Calculated properties

formula	symmetry	system	functional	remark	result
BaMg₂AgGe	I4mm, no. 107	Si_Ge, site fraction 1/5	LDA	-	density of states within about 0.4 eV of the Fermi level 0.444 states/eV per atom
ordered GaSe₀.₅S₀.₅	Pm, no. 6	isolated sheet, 2-layer slab	PBEsol+D3(BJ)	-	electron affinity 3.89 eV
CrFe2Al	P4/mmm	Ti substituting for Cr, 1 in 8	PBEsol	-	lattice constant a 2.781 Å; lattice constant c 5.708 Å; mean distance from the doped site to its 8 nearest neighbours 2.423 Å; change in volume per atom 1.115 %
ScCu₉Al₂	C2/m, no. 12	v_Cu⁰ (7-fold site), 36-atom supercell, referenced to the pure elements	HSE06	doubtful: it includes the strain energy of another functional's geometry	formation energy -0.37 eV
MgSc₂Se	R3̄m, no. 166	(112̄0) surface, film 9.0 angstroms in thickness	HSE06	-	theoretical band gap 0.00 eV
In2Ga2AsSb3	P3m1	(11-20) surface, 4.4 Å film	r²SCAN	-	electron affinity 3.68 eV
Ca₃Pd₈Au	Cm, no. 8	v_Ca⁰ (next to 3 Au, 1 Ca and 12 Pd), 36-atom supercell, referenced to the pure elements	PET-OMAD-S (machine-learned potential)	-	formation energy 4.12 eV
ThSi2-type YSi₂	I4₁/amd, no. 141	-	r2SCAN+SOC	-	density of states within about 0.4 eV of the Fermi level 0.409 states/eV per atom
RuNi₂Al₃	P4/mmm, no. 123	(101) surface, film 5.6 angstroms in thickness	HSE06	doubtful: it includes the strain energy of another functional's geometry	surface energy 2.61 J/m2
scheelite-type YAsO₄	I4₁/a, no. 88	-	HSE06	-	formation energy -2.53 eV/atom
ScAuIn	P6̄2m, no. 189	(101̄0) surface, film 17.6 angstroms in thickness	SOGGA	doubtful: it includes the strain energy of another functional's geometry	surface energy 1.59 J/m2
Ba₆Ni₅O₁₅	R32, no. 155	Fe_Ni (site 3 of 3), site fraction 1/5	PBEsol+SOC	-	net spin moment of the cell 3.994 μB; largest spin moment on one atom 1.659 μB; largest orbital moment on one atom, in size 0.260 μB
Cr₂GaC	R3̄m, no. 166	(112̄0) surface, film 8.5 angstroms in thickness	HSE12	doubtful	work function 4.02 eV
YSiO	R-3m	As substituting for Si, 1 in 14	PET-OMat-S (machine-learned potential)	-	substitution energy 0.04 eV
Sn2GeSi3N8	Cc	-	r²SCAN	-	mean electronic relative permittivity 4.683; long-wavelength refractive index (mean over directions) 2.164
YCuAl2	C2/m	-	SOGGA	-	density of states within about 0.4 eV of the Fermi level 0.532 states/eV per atom